Simulation summary

trivalent silicon defect bonded to three oxygen atoms near the SiO2/Si(001) interface in model 2, 2.6 Å into the amorphous SiO2 from interface 1, total charge 0, reaction: Si• + NH3 → Si-NH2 + H / HISS (remark: one path at one site in one model; the bonds that change differ from those named; the released atom ends up bonded, not free; only one step of a longer route, starting from an intermediate; not checked against measurements) / energy of the transition state relative to the neutral dangling bond alone and NH3 in the gas: 0.31 eV / energy of the final state relative to the neutral dangling bond alone and NH3 in the gas: -0.77 eV
A-La2O3, La-site vanadium, charge 0, spin 1, about C3v symmetry, nucleus: La with 7 O at 2.36 to 2.75 Å, 3.93 Å from the atom with the most spin, mean of 6 alike / PBEsol on HSE06 geometries (remark: hardly checked against measurements for such a metal; the isotropic part lacks core polarization) / isotropic ¹³⁹La hyperfine coupling a: -2.70 MHz / axial ¹³⁹La hyperfine coupling b (A∥ = a + 2b): -0.28 MHz
amorphous SiO2 with a surface OH density of 4.1 nm⁻², band of the bend of OH bonded to Si (the higher in wavenumber of 2 such; one mode per cell) at the reacting site before the step O-H* + SiMe3Cl → O-SiMe3* + HCl, cell area 1.5 nm² / rev-vdW-DF2 (remark: such values missed their lab check in r2SCAN+rVV10; one small patch, and a learned potential made the glass) / harmonic wavenumber: 1077 cm-1
bare c(4×4)β-reconstructed GaAs(001) surface, reaction In(CH3)3(g) → In(CH3)2* + CH3* (dissociative adsorption) at the two atoms of one dimer (bare As and bare As), middle dimer in its block, cell area 1.28 nm² / rev-vdW-DF2//r2SCAN+rVV10 (remark: not checked against measurements) / adsorption energy before reaction (negative if bound): -0.52 eV / reaction energy (from the separated reactants to the product): -1.13 eV
hydroxylated m-HfO2(-111) with 2.3 terminal OH, 2.3 bridging OH and 2.3 H2O per nm², C atom (in C5HF6O2; bonded to O and 2 C; one of 2 alike) of reacted hexafluoroacetylacetone (enol) (split into C5HF6O2 (on Hf) and H (on O)), surface coverage 0.76 nm⁻² / r2SCAN ΔSCF on r2SCAN+rVV10 geometries (remark: its lab check passed, but had no case like this; other products may be lower; less sure, as electrons probably drifted into a level that the hole pulls down) / core-level C 1s binding energy (from the vacuum level of the adsorbate-free surface, calibrated to one measured line): 292.44 eV
amorphous SiO2 on rutile SnO2(101), Si atom (bonded to 4 O at 1.58 to 1.68 Å; 0.7 Å into the amorphous SiO2 from the interface) in a stack / HSE06 ΔSCF (remark: atoms' shifts narrowly missed their lab check; one small model of the interface; the frozen core made Si's shifts 12% too large in test molecules) / core-level Si 2p binding-energy shift (relative to the mean line inside the amorphous SiO2): -0.44 eV
Sb_Si at the coincidence-site interface between C54 TiSi2(001) and TiN(111) terminated by Ti, 1 solute atom/1.38 nm², supercell matching 7:19 surface cells, rotation θ = 4.2°, ε(TiN) = -3.1%, -3.6%, with a < b < c / DFT (PBEsol) (remark: not checked against measurements; an idealized interface, with no sites tried inside the TiN; the host has moments that may be an artifact; the interface was relaxed in a higher electronic state) / segregation energy from a substitutional site in bulk TiSi2 (negative if bound) (most stable site): -0.52 eV
H3PO4-mediated aqueous cleavage of the Si-O bond of Si(OH)2-O in a Si(OH)2O(SiH2O)4 ring cluster for SiO2, with H3O⁺, 3 additional explicit water molecules, 1 M preassociated etchant, associative pathway / ωB97M-V/SMD//B3LYP-D4 (remark: this method missed its lab check; the change with temperature is unreliable) / Gibbs energy barrier at 80 °C (largest rise from the reactants or any minimum reached first): 77.9 kJ/mol / log10 of the Eyring rate per bond in s⁻¹ (80 °C, 1 mol/L of preassociated etchant): 1.3 / Gibbs energy barrier at 160 °C (largest rise from the reactants or any minimum reached first): 96.8 kJ/mol / log10 of the Eyring rate per bond in s⁻¹ (160 °C, 1 mol/L of preassociated etchant): 1.3
amorphous In-Zn mixed oxide with a molar In-to-Zn ratio of 1:2, O atom (neighbours Zn at 1.97 Å (which has 4 O), Zn at 2.07 Å (5 O), In at 2.08 Å (5 O), In at 2.29 Å (5 O); 2.93 Å from the defect) at an O vacancy (charge 0; the missing O was bonded to 1 In and 3 Zn; nearest metals Zn at 1.7 Å, Zn at 1.8 Å, In at 2.2 Å, Zn at 2.7 Å and In at 3.0 Å) / LAK with a full core hole on r2SCAN geometries (remark: such values missed their lab check; a learned potential made the glass; it may ionize in a larger cell; includes a lasting rearrangement of the glass) / shift of the onset of the O K-edge absorption (relative to the same atom without the defect): -0.18 eV / shift of the centroid of the O K-edge absorption (relative to the same atom without the defect): 0.16 eV
Mo3Si (Pm-3n), B interstitial, most stable site, B taken from α-rhombohedral B / PBEsol on rescaled r2SCAN geometries (remark: not checked against measurements) / solution energy (without zero-point energy): 3.40 eV
Si0.5Ge0.5(100)-(2×1), with one H on each dimer atom, etch step (*Ge)(*Si)(*SiH)Ge(OH) + H2O(g) + H2O(g) → (*Ge)(*Si)Ge(OH)2 + *SiH2 + H2O(g) (H2O breaking the Ge-Si dimer bond, with a second H2O as the proton's relay), at the Ge that starts bonded to O at 1.81, Si at 2.40, Si at 2.48 and Ge at 2.45 Å, whose 2.48 Å bond breaks, 1.22 nm² cell / r2SCAN+rVV10 (remark: one random arrangement of the alloy; the saddle covers only part of the step) / zero-point correction to the activation barrier (from the adsorbed state): -0.12 eV / zero-point correction to the transition-state energy (relative to the separated reactants): 0.07 eV
amorphous In-Ga mixed oxide with a molar In-to-Ga ratio of 1:2, O atom (bonded to 3 Ga; 2.70 Å from the defect) at an O vacancy holding one H (charge +1; as H on metal; the missing O was bonded to 1 In and 3 Ga; nearest metals Ga at 1.9 Å, Ga at 1.9 Å, Ga at 2.4 Å, In at 2.7 Å and Ga at 3.2 Å) / r2SCAN meta-GGA (remark: such values missed their lab check; a learned potential made the glass) / quadrupole coupling C_Q of ¹⁷O: 6.18 MHz / field-gradient asymmetry η: 0.34